crystal, space group, case, method, remark, specific surface energy [J m-2], measured
As₅Se₈(210), No. 216, -, r2SCAN+rVV10, perhaps lowered by a distortion, 0.2, -
BCoFe(131), No. 69, -, DFT-r2SCAN, -, 2.6, -
CePt2Au3, Imm2, (110) surface, DFT-r2SCAN, -, 1.3, -
Pb₃Y₅(112̄2), No. 193, -, DFT-r2SCAN, -, 1.0, -
Al₈BiIn₇O₃₂Zn₈(111̄), No. 12, -, DFT-r2SCAN, -, 1.4, -
Cu2CdGeSe3S, Cm, (111) surface, r2SCAN+rVV10, -, 0.6, -
Fe₃N₈Sr₈(010), No. 12, -, DFT-r2SCAN, -, 0.7, -
CaS₄Y₂(302), No. 62, -, DFT-r2SCAN, -, 0.7, -
TeZn(100), -, -, DFT-r2SCAN, -, 0.5, "TeZn (F-43m): surface energy 0.56 J/m² ((110) face, fracture energy, fracture experiments)"
antiperovskite Fe3RhN, Pm-3m, (310) surface, DFT-r2SCAN, -, 2.0, -
AsRh(001), No. 62, -, DFT-PBEsol, -, 1.1, -
CO₄Ti₈(100), No. 115, -, DFT-r2SCAN, -, 1.5, -